Within r2SCAN, RhLaAs in P63/mmc, #194 is found to have a bulk modulus of 109 GPa. Al9Pd2La3 in Immm, #71 was studied in r2SCAN, where its free-carrier plasma frequency equals 2.78 eV, its Fermi velocity vF (rms) equals 4.21 ×10⁵ m/s, its electrical resistivity times electron MFP equals 28.6 ×10⁻¹⁶ Ω m², its smallest intraband plasma frequency equals 2.24 eV, its Drude plasma energy (maximum over directions) equals 3.10 eV and its product of bulk resistivity and mean free path (ρ0λ) along the optimal axis equals 21.8 ×10⁻¹⁶ Ω m². Within r2SCAN, Zr4AlC2P in P-6m2 is found to have an Im ε_inter at ħω = 0.5 eV of 14, an Im ε_inter at ħω = 0.75 eV of 16, an Im ε_inter at ħω = 1 eV of 15, an Im ε_inter at ħω = 1.25 eV of 19, an Im ε_inter at ħω = 1.5 eV of 18 and an Im ε_inter at ħω = 2 eV of 16. Within r²SCAN+U+rVV10 shifted to the HSE06 gap, MnLi3Na3Br8 in R-3m, #166 is found to have a long-wavelength index of refraction of 1.78, an electronic part of the relative permittivity (εel) of 3.16, an index of refraction at 589 nm of 1.81, a long-wavelength refractive-index anisotropy of 0.005, an optical birefringence at 589 nm of 0.006 and an Abbe no. of 36. Within r2SCAN, Al2AgCu2 in P4/mbm, #127 is found to have an aluminum electric field gradient (Vzz) of 2.72 ×10²¹ V/m², an asymmetry parameter η of the Al EFG tensor of 0.32, an Al quadrupolar coupling constant CQ (absolute value) of 9.65 MHz and a highest zero-field quadrupole resonance frequency of the Al nuclei of 2.84 MHz. AlTi6P2 in P-62m, #189 was studied in r2SCAN, where its density of electronic states at εF equals 0.37 per eV per atom. Sn3AgRh4Sr2 in P-4m2, #115 was studied in r2SCAN, where its reflectance at 450 nm equals 50 %, its reflectance at 550 nm equals 53 %, its reflectance at 633 nm equals 54 % and its reflectance at 650 nm equals 55 %. Mg2NiPd in P4/mmm was studied in r2SCAN, where its ε′(633 nm) equals -7.3 and its imaginary part of the dielectric function at 633 nm equals 15. Within r2SCAN, ScCuSrS3 in C2/m, #12 is found to have an E_form of -1.8 eV per atom. Within r2SCAN, Ru2SnP in Pmmn is found to have an E_form of -0.4 eV per atom. Within r²SCAN+U, Fe3Cr2SbP6O24 in P1, #1 is found to have a mean atoms-in-molecules (AIM) basin volume for Fe of 7.5 Å³, a mean atoms-in-molecules (AIM) basin volume for Cr of 11.9 Å³, a mean atoms-in-molecules (AIM) basin volume for Sb of 8.7 Å³, a mean atoms-in-molecules (AIM) basin volume for P of 2.8 Å³ and a mean atoms-in-molecules (AIM) basin volume for O of 15.3 Å³. CrSeBr in Pmmn, #59 was studied in r²SCAN+rVV10, where its E_above_hull equals 9 meV/atom, its atomisation energy per atom equals 3.59 eV per atom and its density equals 4.94 g/cm³.